DFT results

compound; space group; case; theory; remark; result
rutile VO₂; P4₂/mnm; (100) slab, d_slab = 6.8 Å; DFT-PBE; -; "density of states within about 0.2 eV of the Fermi level 0.387 states/eV per atom; spin polarisation near the Fermi level 96.95 %; largest spin moment on one atom 1.441 μB"
omega-Ti; -; (0001) slab, d_slab = 4.7 Å; DFT-PBE; -; density of states within about 0.2 eV of the Fermi level 1.748 states/eV per atom
AlB2; P6/mmm; (11-20) surface, 7.5 Å film; rev-vdW-DF2; -; density of states within about 0.2 eV of the Fermi level 0.176 states/eV per atom
Cu₂NiSn; P2₁/m; -; DFT-PBEsol; -; density of states within about 0.2 eV of the Fermi level 0.428 states/eV per atom
epsilon-Ti₂N; -; (100) slab, d_slab = 19.8 Å; DFT (r2SCAN); -; density of states within about 0.2 eV of the Fermi level 0.631 states/eV per atom
Ni₂CuSn; Cmcm; -; DFT (LDA); -; density of states within about 0.2 eV of the Fermi level 0.571 states/eV per atom
Ta5VC6; C2/m; (100) surface, 19.8 Å film; DFT (LDA); -; density of states within about 0.2 eV of the Fermi level 0.314 states/eV per atom
NiCuIn; P3m1; (11-20) surface, 6.5 Å film; DFT-PBE; -; density of states within about 0.2 eV of the Fermi level 0.586 states/eV per atom
ZrCl; R-3m; sheet, 3 layers; optB88-vdW; doubtful; density of states within about 0.2 eV of the Fermi level 0.233 states/eV per atom
MoReS₄; Pm; 2D sheet, 1 monolayer; r2SCAN+D3(BJ); -; density of states within about 0.2 eV of the Fermi level 0.536 states/eV per atom
ReRu₃; P6₃/mmc; -; DFT-PBEsol; -; density of states within about 0.2 eV of the Fermi level 0.720 states/eV per atom
CoNiGe₂; Pmc2₁; (010) slab, d_slab = 5.9 Å; DFT (r2SCAN); -; density of states within about 0.2 eV of the Fermi level 0.387 states/eV per atom
rock-salt TiN; Fm-3m; (001) surface, 6.3 Å film; vdW-DF-C09; -; density of states within about 0.2 eV of the Fermi level 0.391 states/eV per atom
hexagonal FeGe; P6/mmm; (101̄0) slab, d_slab = 14.3 Å; DFT-PBE; -; "density of states within about 0.2 eV of the Fermi level 0.689 states/eV per atom; spin polarisation near the Fermi level -36.89 %; largest spin moment on one atom 2.123 μB"
NiCuAl₂; P4/mmm; -; DFT (r2SCAN); -; density of states within about 0.2 eV of the Fermi level 0.215 states/eV per atom
PdNiSi₂; Pmn2₁; -; DFT-PBE; -; density of states within about 0.2 eV of the Fermi level 0.290 states/eV per atom
Ni₃Te₂; P2₁/m; (100) slab, d_slab = 12.2 Å; DFT (r2SCAN); -; density of states within about 0.2 eV of the Fermi level 0.895 states/eV per atom
cubic PdSe₂; -; (001) slab, d_slab = 12.4 Å; DFT-PBE; doubtful; density of states within about 0.2 eV of the Fermi level 0.478 states/eV per atom
GeC; Imm2; 2D sheet, 2L; rev-vdW-DF2; doubtful; density of states within about 0.2 eV of the Fermi level 0.303 states/eV per atom
Heusler TiRu₂Al; Fm3̄m; (110) slab, d_slab = 17.0 Å; r2SCAN+SOC; -; density of states within about 0.2 eV of the Fermi level 0.713 states/eV per atom
Ag; -; (111)-oriented film, ~9 Å thick, outermost Ag replaced by Pd; DFT-PBE; -; density of states within about 0.2 eV of the Fermi level 0.536 states/eV per atom
Nb5Te4; I4/m; (001) surface, 5.5 Å film; DFT (LDA); -; density of states within about 0.2 eV of the Fermi level 0.763 states/eV per atom
TiNbO₄; I4̄m2; (100) slab, d_slab = 7.8 Å; DFT-PBEsol; -; "density of states within about 0.2 eV of the Fermi level 0.186 states/eV per atom; largest spin moment on one atom 0.000 μB"
PtCo₂Si₆; Immm; -; DFT (r2SCAN); -; density of states within about 0.2 eV of the Fermi level 0.268 states/eV per atom
LaAuAl₃; I4mm; (100) slab, d_slab = 4.4 Å; DFT-PBE; -; density of states within about 0.2 eV of the Fermi level 0.597 states/eV per atom
ZrB2; -; (11-20) film, about 8 Å thick, with Hf for the outermost Zr; DFT (r2SCAN); -; density of states within about 0.2 eV of the Fermi level 0.399 states/eV per atom
Sc₂Pt₃Si₂; Pbam; (010) slab, d_slab = 13.1 Å; DFT (LDA); -; density of states within about 0.2 eV of the Fermi level 0.406 states/eV per atom
BaFe₂PAs; I4mm; (100) slab, d_slab = 7.7 Å; DFT-PBEsol; doubtful; density of states within about 0.2 eV of the Fermi level 1.451 states/eV per atom
GeSe₂; P3̄m1; -; optB88-vdW; -; "density of states within about 0.2 eV of the Fermi level 0.321 states/eV per atom; mean Fermi velocity 3.027 10⁵ m/s"
TiTaC₂; R3̄m; -; DFT-PBEsol; -; "density of states within about 0.2 eV of the Fermi level 0.295 states/eV per atom; mean Fermi velocity 6.801 10⁵ m/s"
ordered Al₀.₅In₀.₂₅Ga₀.₂₅Te₀.₇₅Se₀.₂₅; Immm; (010) slab, d_slab = 11.7 Å; DFT (r2SCAN); -; density of states within about 0.2 eV of the Fermi level 0.388 states/eV per atom
Fe; Fm3̄m; (110) slab, d_slab = 9.6 Å; DFT-PBE; doubtful; density of states within about 0.2 eV of the Fermi level 1.912 states/eV per atom